Calculated properties

According to DFT-PBEsol, LaRuGe3 (I4mm) has an electronic density of states near the Fermi level (within about 0.2 eV) of 0.386 states/eV per atom. According to PBEsol+SOC, a (010)-oriented Zr6FeCo5 surface (Cmmm) (6.7 Å slab) has an electronic density of states near the Fermi level (within about 0.2 eV) of 0.827 states/eV per atom, a largest atomic spin magnetic moment of 0.726 μB and a largest single-atom μ_orb (magnitude) of 0.036 μB.